compound, symmetry, theory, result
YRhIn5, P4/mmm, DFT (PBE), calculated density 7.75 g/cm³; decomposition energy (negative if stable) -16 meV per atom; cohesive energy of the solid 3.50 eV/atom; density of states at the Fermi energy 0.35 per eV per atom
Ba2CrOsO6, R-3m, DFT (r2SCAN), calculated density 7.61 g/cm³; decomposition energy (negative if stable) 10 meV per atom; cohesive energy of the solid 5.67 eV/atom
CsFeSeF, Ima2, DFT (r2SCAN), calculated density 4.45 g/cm³; decomposition energy (negative if stable) 199 meV per atom; cohesive energy of the solid 3.69 eV/atom
CaAuAs, P6_3/mmc, DFT (r2SCAN), calculated density 7.72 g/cm³; decomposition energy (negative if stable) -124 meV per atom; cohesive energy of the solid 3.78 eV/atom; density of states at the Fermi energy 0.03 per eV per atom